{"formula": "orthorhombic Hf0.5Zr0.5O2 sandwiched between two TiN(111) electrodes", "case": "O atom (bonded to 1 Zr at 2.02 Å and 3 Ti at 2.09 to 2.11 Å; 3.0 Å from the defect's centre; 1.1 Å outside the electrode's outer plane that the polarization points towards) at interstitial N (1.4 Å outside the electrode's outer plane that the polarization points towards) in a stack", "xc": "LAK ΔSCF on r²SCAN geometries", "remark": "atoms' shifts narrowly missed their lab check; one small model of the interface; the stack's own moments are left out", "O 1s BE shift vs. the same atom without the defect [eV]": -0.08}
{"formula": "amorphous In-Ga-O with In:Ga = 2:1", "case": "O atom (bonded to 3 In and 1 Ga; 2.80 Å from the defect) at an O vacancy (charge 0; the missing O was bonded to 2 In and 1 Ga; nearest metals Ga at 1.7 Å, In at 1.9 Å, In at 2.4 Å, In at 3.0 Å and Ga at 3.1 Å)", "xc": "r2SCAN", "remark": "such values missed their lab check; a learned potential made the glass", "¹⁷O quadrupole coupling constant (C_Q) [MHz]": 3.14, "electric field gradient asymmetry parameter": 0.37}
{"formula": "nitrogen on the oxygen site near the interface of a-Al2O3 on a-InGa3Zn2O8", "case": "4-coordinated site (all Al) in amorphous Al2O3, 5.2 Å away from interface 1", "xc": "HSE06", "remark": "one site in one model; this method missed its lab check", "14N isotropic hyperfine interaction at the main spin-bearing atom, charge state +3 [MHz]": 18.8}
{"formula": "copper (Cu)", "sg": "Fm-3m", "case": "periodically ordered alloy containing 1 Bi_Cu per 16 Cu lattice sites, neutral Cu15Bi cell with Im-3m symmetry, [110] tension, lateral contraction and shears free to relax", "xc": "r2SCAN", "remark": "not checked against measurements; earlier instabilities weren't tested", "theoretical tensile strength, taken at the first true-stress peak [GPa]": 3.54, "engineering strain at the peak of the tensile stress–strain curve [%]": 6.9, "Δσ_ideal/σ_ideal(pure host) [%]": -34.9}
{"formula": "one S atom on free-standing monolayer h-BN with a four-atom hole (one N and its three neighbours)", "case": "at its most stable site", "xc": "r²SCAN+rVV10", "remark": "bonds of the sheet break open", "distance from the centre plane of the sheet [angstrom]": 0.03, "QTAIM charge of S [e]": 1.39, "on-site magnetic moment of S within the PAW radius [μ_B]": 0.33, "nearest-neighbor distance from guest S to sheet N [angstrom]": 1.63, "maximum displacement magnitude u_max among sheet atoms [angstrom]": 0.50, "magnetic moment from the integrated net spin density [μ_B]": 4}
{"formula": "α-cristobalite SiO2(101) with 4.9 single silanols per nm²", "case": "I atom (in I2Sb; bonded to Sb; one of 2 alike) of the adsorbed product of the step O-H* + SbI3 → O-SbI2* + HI, coverage 0.61 per nm²", "xc": "HSE06 ΔSCF on r²SCAN+rVV10 geometries", "remark": "its lab check passed, but had no case like this; the product may have lower forms; less sure, as electrons probably drifted into a level that the hole pulls down", "I 3d5/2 core-level binding energy (CLBE, from the surface's pre-adsorption vacuum level, aligned to one measured peak) [eV]": 625.44}
{"formula": "cubic silicon carbide (SiC)", "sg": "F-43m", "case": "stretched along [100] with all other stress components relaxed to a constant 8 GPa hydrostatic pressure, stress and strain in excess of their hydrostatic values", "xc": "PBEsol", "true tensile stress σ at ε = 1% [GPa]": 3.33, "true tensile stress σ at ε = 2.5% [GPa]": 8.53, "true tensile stress σ at ε = 5% [GPa]": 17.7, "true tensile stress σ at ε = 7.5% [GPa]": 27.3, "true tensile stress σ at ε = 10% [GPa]": 37.2, "true tensile stress σ at ε = 12.5% [GPa]": 47.1}
{"formula": "cubic iridium (Ir)", "sg": "Fm-3m", "case": "ledge along [001] on the (110)-oriented surface, vicinal model: unreconstructed (210), single-height steps, terrace width = 4.1 Å", "xc": "PBEsol", "remark": "the same calculation in r2SCAN+rVV10 missed its lab check", "ledge formation energy per edge repeat unit [meV]": 383, "step energy per unit length [meV/Å]": 99.8}
{"formula": "amorphous phase of In-Ga-Zn-O with 3:1:2 cation stoichiometry", "case": "Zn atom (bonded to 4 O; 3.92 Å from the defect) at interstitial H (charge -1; as H on metal; nearest metals In at 1.8 Å, Zn at 2.0 Å, Ga at 2.7 Å, In at 2.8 Å and Zn at 2.9 Å)", "xc": "r2SCAN", "remark": "such values missed their lab check; a learned potential made the glass; usually not the lowest form at this charge; includes a lasting rearrangement of the glass", "C_Q(⁶⁷Zn) [MHz]": -20.1, "electric field gradient asymmetry parameter": 0.72}
{"formula": "O vacancy near the amorphous SiO2/β-Ga2O3(-201) interface", "case": "1.0 Å into the β-Ga2O3 layer from interface 1, site with 3 gallium neighbours", "xc": "HSE06", "remark": "one site in one model", "net spin moment of the cell at charge +1 [μ_B]": 1, "nearest Ga–Ga spacing across the vacancy for q = +1 [angstrom]": 2.77, "largest local magnetic moment by Hirshfeld analysis, on Ga, charge state +1 [μ_B]": 0.36}
{"formula": "amorphous In-Zn oxide (In:Zn = 5:1)", "case": "O atom (bonded to 2 In and 2 Zn; to 3 In and 1 Zn without the defect; 3.54 Å from the defect) at interstitial H (charge -1; as a hydroxyl; nearest metals In at 2.5 Å, In at 2.6 Å, In at 2.6 Å, In at 2.8 Å and In at 2.9 Å)", "xc": "LAK on r²SCAN geometries", "remark": "such values missed their lab check; a learned potential made the glass; it may ionize in a larger cell; metals trap two of the electrons, and in HSE06 such forms are almost never as stable as charge +1; the sign means little, as η is near 1", "¹⁷O quadrupole coupling constant (C_Q) [MHz]": -2.96}
{"formula": "pre-reaction complex of the gas-phase oxidative addition Mo(CH2CHCHCH2)2 + Si2H6 → Mo(CH2CHCHCH2)2(SiH3)2", "case": "in the S = 1 spin state", "xc": "ωB97X-D3(BJ)", "α minus β electron population on the first reactant's atoms": 1.77}
{"formula": "gas-phase conversion of SiH2IOH to SiH2(OH)2 via protonolysis by H2O with release of HI", "xc": "transition-state theory with Eckart tunneling on ωB97M-V//ωB97X-D3(BJ)", "remark": "this method missed its lab check on rates", "log10 of the per-collision reaction probability at 100 °C in the high-pressure limit": -11.2, "log10 of the per-collision reaction probability at 200 °C in the high-pressure limit": -9.8, "log10 of the per-collision reaction probability at 300 °C in the high-pressure limit": -8.9, "log10 of the per-collision reaction probability at 400 °C in the high-pressure limit": -8.3}
{"formula": "cubic purple plague (AuAl2)", "sg": "Fm-3m", "case": "S_i, S pushes one Au aside and takes its lattice position, H2S/H2 atmosphere at 1 bar of each gas, barring compound formation", "xc": "PBEsol on rescaled r²SCAN geometries", "remark": "not checked against measurements; the lowest interstitial has a host atom off its site, which may take a high barrier to reach; in the undisturbed crystal it would dissolve less, bind to vacancies more strongly and perhaps move faster", "base-10 logarithm of the solid solubility of sulfur at 100 °C in atoms per matrix atom": -26.1, "base-10 logarithm of the solid solubility of sulfur at 400 °C in atoms per matrix atom": -15.3, "base-10 logarithm of the solid solubility of sulfur at 800 °C in atoms per matrix atom": -10.1}
{"formula": "tetragonal dititanium nitride (Ti2N)", "sg": "P4_2/mnm", "case": "Cl_i diffusion, resting state: Cl_N + kicked-out N", "xc": "r2SCAN", "remark": "not checked against measurements; the lowest interstitial has a host atom off its site, which may take a high barrier to reach; in the undisturbed crystal it would dissolve less, bind to vacancies more strongly and perhaps move faster; reaching this path from the most stable site may cost more", "activation energy for migration along [001] neglecting zero-point energy [eV]": 0.27, "migration energy Em along [001] including zero-point energy [eV]": 0.25}
{"formula": "m-hafnium oxide", "case": "Sr_Hf-Si_Hf, q = -2", "xc": "r2SCAN", "remark": "such values missed their lab check", "O 1s binding energy shift from the defect-free crystal in the initial-state approximation, for one atom 3.1 Å from the defect centre (lower value of 2 site types at this distance) [eV]": -0.90, "initial-state chemical shift of the oxygen 1s binding energy, referenced to the perfect lattice, for the atom with the higher value of 2 distinct kinds lying 3.1 Å from the centre of the defect [eV]": -0.81, "initial-state chemical shift of the oxygen 1s binding energy for one atom 3.6 Å from the centre of the defect, referenced to the perfect lattice [eV]": -0.75, "initial-state chemical shift of the oxygen 1s binding energy for one atom 3.7 Å from the centre of the defect, referenced to the perfect lattice [eV]": -0.12, "initial-state chemical shift of the oxygen 1s binding energy for one atom 3.8 Å from the centre of the defect, referenced to the perfect lattice [eV]": -1.34, "initial-state chemical shift of the oxygen 1s binding energy for one atom 3.9 Å from the centre of the defect, referenced to the perfect lattice [eV]": -0.79}
{"formula": "GaN(10-10) (clean surface)", "case": "surface N atom (bonded to 3 Ga, and to B of the adsorbate; level with the adsorbate-free surface's top heavy atom) beside reacted B2H6 (rearranged), adsorbate coverage of 1.01 per nm²", "xc": "HSE06 ΔSCF on r²SCAN+rVV10 geometries", "remark": "its lab check passed, but had no case like this; other products may be lower", "N 1s core-level binding energy (CLBE, from the surface's pre-adsorption vacuum level, aligned to one measured peak) [eV]": 402.09, "N 1s binding energy shift relative to the substrate peak [eV]": 0.30}
{"formula": "Mn migration along the fcc Rh Σ11 (113)[1-10] symmetric tilt GB", "xc": "r2SCAN", "remark": "this method missed its lab check", "solute segregation energy from the preferred site in bulk rhodium (negative for binding) [eV]": -0.08}
{"formula": "amorphous In-Zn oxide (In:Zn = 2:1)", "case": "O atom (neighbours Zn at 1.91 Å (which has 4 O), Zn at 1.94 Å (4 O), In at 2.13 Å (6 O)), defect-free, quenched sample 3, rearranged to a lower form, 1 eV broadening, energy scale calibrated to ZnO's measured peak", "xc": "r²SCAN with half a core hole", "remark": "not checked against measurements; a learned potential made the glass", "O K-edge XAS peak cross-section (1st of 2 peaks) [Mb]": 1.21, "X-ray absorption cross-section σ at the 2nd of 2 O K-edge peaks [Mb]": 0.91}
{"formula": "amorphous In-Ga-O with In:Ga = 1:5", "case": "O atom (bonded to 1 In and 3 Ga at 1.86 to 2.60 Å), sample 3, generated by quenching, no defect introduced", "xc": "r²SCAN with semicore states", "remark": "such values missed their lab check; a learned potential made the glass; the sign means little, as η is near 1", "¹⁷O quadrupole coupling constant (C_Q) [MHz]": 3.43}
{"formula": "hydrogenated amorphous silicon, with 10% H (modelled as H12Si108)", "case": "reaction Si-H + HCl → Si-Cl + H2 of one molecule with one Si-H bond, at one 1.5 Å bond picked as typical, with the attacked Si bonded to H at 1.50, Si at 2.33, Si at 2.35 and Si at 2.48 Å, and the leaving H to 1 Si, at the transition state", "xc": "r²SCAN+rVV10", "remark": "a learned potential made the glass", "partial-Hessian imaginary frequency (remaining host atoms fixed) [cm^-1]": 233, "Si–H distance (attacked atom to leaving atom) [angstrom]": 1.80, "distance between the attacked Si and the Cl of the molecule [angstrom]": 2.82, "d(Cl_molecule–H_transferred) [angstrom]": 1.93, "internuclear distance r between the leaving and transferred H atoms [angstrom]": 0.84}
{"formula": "monoclinic HfO2, space group P21/c, doped with barium (6.25% of cation sites) and containing 3.12% compensating oxygen vacancies", "case": "in-plane lattice fixed to the polar phase's (111) plane at +2% biaxial strain, most stable orientation of this phase, one Hf30Ba2O62 special quasirandom structure", "xc": "HSE06 on r²SCAN+rVV10 geometries", "remark": "not checked against measurements; the monoclinic phase is strongly distorted", "film energy relative to the polar orthorhombic phase (Pca2_1) film [meV per formula unit]": -0.9}
{"formula": "Al substituting for Ru at the RuAl(110)/Ti-terminated TiN(111) coincidence interface", "case": "one antisite atom per 1.64 nm², 13:21 coincidence of surface cells, 11.3° rotation, TiN strained by 1.7% and -1.2%", "xc": "r2SCAN", "remark": "not checked against measurements; an idealized interface, with no sites tried inside the TiN; the conductor would break within itself first", "free-surface segregation energy from a substitutional site in bulk RuAl (negative if bound) (antisite atom on the TiN fracture surface) [eV]": 0.76}
{"formula": "Al-doped CdTe (F-43m, 2.3×10²⁰ cm⁻³, 1.56% of Cd sites substituted)", "case": "neutral dopants in a periodic supercell, lattice constants fixed at the undoped r2SCAN+rVV10 values, without SOC", "xc": "TASK on r²SCAN geometries", "remark": "not checked against measurements", "valence-band shift ΔEv relative to the undoped crystal, aligned at the host cores [eV]": -0.024, "Bloch spectral weight of the VB edge [%]": 97, "Al share of the VB edge [%]": 0.0, "energy shift of the bottom of the conduction band on doping, with the cores of the host atoms lined up [eV]": -0.052, "unfolded spectral weight of the conduction band minimum [%]": 99, "atom-projected weight of Al at the conduction band edge EC [%]": 1.1}